RPBE//r2SCAN+rVV10 predicts that the etch step (*Si)2GeCl2 → the surface without it + GeCl2(g) (GeCl2 leaving; once the site has reacted with 1 HCl) on Si0.5Ge0.5(100)-(2×1), with one Cl on each dimer atom (at the Ge that starts bonded to Cl at 2.17, Cl at 2.19, Si at 2.41 and Si at 2.43 Å, whose 2.43 Å bond breaks, whose 2.41 Å bond breaks, 1.22 nm² cell) (remark: r2SCAN+rVV10 missed its lab check on barriers; includes the strain of a crowded layer; one random arrangement of the alloy) has a forward barrier height ΔE‡ of 1.25 eV, a reverse activation energy from an intermediate of 0.85 eV and an overall Ea (max. rise from any state to a later one, incl. desorption) of 1.25 eV.